Computed values

Formula	Symmetry	System	Theory	Remark	Result
magnesium cadmium telluride (MgCd3Te4)	Amm2	-	HSE06	-	calculated least direct gap 1.90 eV; calculated band gap with spin-orbit coupling 1.61 eV
Nd3FeO6	Cmc21	-	HSE06	4f moments left out; the magnetic order is undecided	net magnetic moment 0.50 μB per atom
Li3Ag7Sn2 intermetallic	I4/mmm	-	r²SCAN	-	calculated band gap 0.00 eV
barium lead cobalt oxide (Ba16PbCo15O48)	P-1	-	r²SCAN+U	-	bulk modulus 88 GPa
sodium tantalum oxide (NaTa3O8)	Ibam	(130) face	r²SCAN	-	surface energy 1.20 J/m²
LaPdSi3	I4mm	-	r²SCAN	-	bulk modulus 112 GPa
Ag4SiSe4	I-4	-	r²SCAN	-	volume 22.4 Å³ per atom
nickel platinum silicide (Ni7PtSi8)	P-1	-	r²SCAN	-	shear modulus 88 GPa; Young's modulus 227 GPa